FeTaO2Se2 (P2/m); hybrid DFT (HSE06); largest spin moment on one atom: 3.678 μB
Ru$_2$PdNiSi$_2$ (P$\bar{6}$m2); DFT (PBE); computed band gap: 0.00 eV
Cd3Sb2 (Pn-3m); DFT (PBEsol); lattice constant a: 6.705 Å; density: 6.399 g/cm³; mean distance to the nearest neighbour: 2.903 Å; vs experiment: Cd3Sb2 (monoclinic): density = 7.07 g/cm³
WMo3O8 (R-3); MACE-MPA-0 (machine-learned potential); elastic constant C44: 83.05 GPa; Poisson's ratio (Hill average): 0.322; longitudinal speed of sound in a polycrystal: 7.067 km/s; transverse speed of sound in a polycrystal: 3.621 km/s; elastic Debye temperature: 534.9 K
Ti$_2$CN (R$\bar{3}$m), at 2.5 GPa; optB86b-vdW; density of states within about 0.2 eV of the Fermi level: 0.325 states/eV per atom; mean Fermi velocity: 6.083 10⁵ m/s
GaAl$_7$As$_4$Sb$_4$ (Cm), +3% biaxial strain in the (100) plane, other dimensions held; MS2; hole mass (harmonic mean over directions): 0.224 m_e
Sb2Ga2PAs3 (R3m); SevenNet-0 (machine-learned potential) (remark: without LO-TO splitting); highest zone-center phonon: 266 cm⁻¹
Ge$_4$Sn (C2/m); PET-OMat-S (machine-learned potential); formation energy: 0.03 eV per atom
AgCrSeTe (R3m), at 8 GPa; DFT (r2SCAN); density of states within about 0.2 eV of the Fermi level: 0.264 states/eV per atom; mean Fermi velocity: 4.592 10⁵ m/s; spin polarisation near the Fermi level: 94.16 %; largest spin moment on one atom: 3.246 μB
palladium disulfide, nanosheet; DFT (PBEsol); electron affinity: 4.28 eV
SnPt$_2$Se$_6$, nanosheet, +2% biaxial strain in its plane; DFT (PBE); energy relative to the unstrained cell: 8.654 meV/atom; mean in-plane stress, positive in tension: 1.601 N/m
Sn2HfS6 (P-3m1); DFT (LDA); computed smallest direct gap: 1.401 eV
Zr$_4$S$_5$Se$_3$, nanosheet, +0.8% biaxial strain in its plane; GFN1-xTB (tight binding) (remark: doubtful); hole mass (harmonic mean over directions): 0.585 m_e
Pd$_4$GeSi$_3$ (R3); DFT (PBEsol); density: 8.410 g/cm³; mean distance to the nearest neighbour: 2.547 Å; lattice constant a: 6.795 Å; lattice constant c: 8.630 Å; mean distance from the Pd site to its 13 nearest neighbours: 2.792 Å
thortveitite-type Mn2P2O7 (C2/m), -1% biaxial strain in the (100) plane; DFT (PBE); largest spin moment on one atom: 4.505 μB
Co11Pd3 (P3m1), -1.2% biaxial strain in the (0001) plane; DFT (PBEsol); density of states within about 0.4 eV of the Fermi level: 0.891 states/eV per atom; spin polarisation near the Fermi level: -60.36 %; largest spin moment on one atom: 1.825 μB; energy relative to the unstrained cell: 4.980 meV/atom; mean in-plane stress, positive in tension: -6.070 GPa